First-principles data

a-InGaZnO4, Zn atom (bonded to 3 O; to 4 O without the defect; 3.75 Å from the defect) at interstitial H (charge -1; as H on metal; nearest metals In at 1.8 Å, In at 2.2 Å, Zn at 2.4 Å, Ga at 3.1 Å and Ga at 3.3 Å) / DFT-r2SCAN (remark: not checked against measurements; a learned potential made the glass; usually not the lowest form at this charge; includes a lasting rearrangement of the glass; without the cell's charged background, about 0.2 eV higher per unit of positive charge; with the core hole its sign may differ) / initial-state Zn 1s core-level binding energy shift relative to the Zn average in the defect-free film: 0.56 eV / initial-state ΔBE(Zn 1s) vs. the same atom without the defect: 0.47 eV